PBEsol predicts that a neutral Mg vacancy in MgGa12 (Im-3) (52-atom cell, Mg-rich) (remark: doubtful: the cell's symmetry or starting geometry may have kept it from a lower structure) has a formation enthalpy of 0.25 eV.
vdW-DF-cx predicts that a neutral Ba vacancy in BaFeRhP2 (I-4m2) (25-atom cell, from the pure elements) (remark: doubtful: it includes the strain energy of another functional's geometry) has a formation enthalpy of 3.32 eV.
HSE06 predicts that neutral H at an interstitial site in tetragonal Nb₁₄MoIn (P4/mmm) (32-atom cell, μi = μi(pure element)) (remark: doubtful: it includes the strain energy of another functional's geometry) has a formation enthalpy of -0.59 eV.
SevenNet-0 (machine-learned potential) gives neutral N at an interstitial site in hexagonal Mg₁₄SiSb (P6̄m2) (32-atom cell, μi = μi(pure element)) a formation enthalpy of -1.44 eV.
r2SCAN gives neutral antisite Ag on the Sc sublattice in tetragonal Sc₂FeAg (P4/mmm) (32-atom cell, μi = μi(pure element)) a formation enthalpy of 1.41 eV.
HSE06 predicts that neutral antisite Cr on the Al sublattice in tetragonal ZrCr₂Al₄ (I4/mmm) (28-atom cell, μi = μi(pure element)) (remark: doubtful: it includes the strain energy of another functional's geometry) has a formation enthalpy of 1.78 eV.
BEEF-vdW gives a neutral Te vacancy (site 2 of 3) in Mg2Zn3S2Te3 (Cm) (30-atom cell, from the pure elements) (remark: doubtful: it includes the strain energy of another functional's geometry) a formation enthalpy of 2.01 eV.
PET-OMat-S (machine-learned potential) gives a neutral missing Hf atom (site 2 of 2) in tetragonal Hf₃Si (I4/mmm) (Hf-rich limit, 36-atom supercell) a formation enthalpy of 0.67 eV.